DFT results

formula; symmetry; system; theory; remark; result
intermetallic LaPd4Al3; C2/m; -; r²SCAN; -; "minimum first-shell coordination distance d_min of La 3.154 Å; maximum distance from La to its first-shell neighbors 3.156 Å"
francium nickel fluoride Fr2NiF6; Fm-3m; -; BEEF-vdW; doubtful: it includes the strain energy of another functional's geometry; formation enthalpy -2.27 eV/atom
intermetallic Hf2CoCu3Al2; P3m1; uniaxially strained by +1.6% along [11-20], zero transverse strain; r²SCAN; -; "average nearest-neighbor distance 2.511 Å; minimum first-shell coordination distance d_min of Cu 2.481 Å; maximum distance from Cu to its first-shell neighbors 2.794 Å"
MgHgCdTe3; P3m1; -; GGA-PBEsol; -; formation enthalpy -0.44 eV/atom
A15 Cr3Rh; Pm-3n; +1% isotropic strain within the (001) plane; r2SCAN-L; -; atomic volume 12.3 Å^3/atom
gold tin bismuth antimonide Au6Sn2Bi3Sb; Amm2; -; PET-MAD-S 1.6 (machine-learned potential); -; atomic volume 24.4 Å^3/atom
Zn3HgSe4; Pmm2; -; AM05; -; theoretical direct gap E_g,dir 0.528 eV
gold niobium telluride Au3NbTe4; P-42m; -; GGA-PBEsol; -; atomic volume 27.0 Å^3/atom
intermetallic YbMnIn5; P4/mmm; -; GGA-PBEsol; doubtful; spin polarization ratio near the Fermi energy -24.64 %
potassium sodium zinc oxide KNaZn3O4; Cm; +2.25% isotropic strain within the (001) plane; GGA-PBEsol; -; theoretical direct gap E_g,dir 1.167 eV
C7H8N4Te; P21; at 3 GPa; rVV10; -; atomic volume 9.1 Å^3/atom
Pb4GeSe3Te2; R-3m; lattice fixed to that of Pb4SnSe3Te2; LDA; doubtful; hole conductivity effective mass (directional harmonic mean) 0.107 m₀
intermetallic CeAg2In; P42/mmc; -; GGA-PBEsol; -; formation enthalpy -0.03 eV/atom
Cu2MnZrS4; Fmm2; -; HISS; -; "hole conductivity effective mass (directional harmonic mean) 1.460 m₀; max. atomic spin moment m_s 4.506 μ_B"
C10H4Cl5NO2S; P-1; -; HSE06+D3(BJ); -; wavenumber of the lowest-lying optical phonon at the Brillouin zone centre (negative if imaginary) 28.87 cm⁻¹
AuAsSe; P21/m; P = 1.5 GPa; r²SCAN; -; atomic volume 20.3 Å^3/atom
C6H21GaN3P; Cc; -; PET-OMAD-S+D3(BJ) (machine-learned potential); without LO-TO splitting; maximum zone-center phonon frequency (no LO-TO splitting) 3039 cm⁻¹
USSe; Pnma; uniaxially strained by +1% along [100]; PBEsol+SOC; -; "electronic density of states near the Fermi level (within about 0.4 eV) 1.672 states/eV per atom; max. atomic spin moment m_s 1.568 μ_B; largest orbital moment magnitude on any atom 2.373 μ_B"
tantalum aluminum carbide Ta5AlC2; P-6m2; lattice fixed to that of Hf5AlC2; MVS; -; electronic density of states near the Fermi level (within about 0.2 eV) 0.455 states/eV per atom
intermetallic CoAuAgIn; I-4m2; P = 1.5 GPa; GGA-PBEsol; -; "cell length a 4.525 Å; unit-cell edge length c 6.199 Å; ρ 12.52 g/cm^3; average nearest-neighbor distance 2.742 Å; minimum first-shell coordination distance d_min of In 2.742 Å; maximum distance from In to its first-shell neighbors 3.199 Å"
intermetallic TaMo2Pt2Al4; C222; P = 4 GPa; r²SCAN; -; "cell length a 4.709 Å; cell length b 8.392 Å; unit-cell edge length c 6.922 Å; ρ 10.57 g/cm^3; average nearest-neighbor distance 2.620 Å; average distance from the Ta site to its 10 nearest neighbors 2.763 Å"
PdRh3Ni4As2P2; P1; -; GGA-PBEsol; -; atomic volume 12.5 Å^3/atom
Si13C; Imm2; -; GAM; doubtful: the gap is so narrow that the bands may be inverted; electron effective mass 0.38 m₀
Nb2In; Cmcm; -; rMS-RPBEl; -; electronic density of states near the Fermi level (within about 0.2 eV) 0.611 states/eV per atom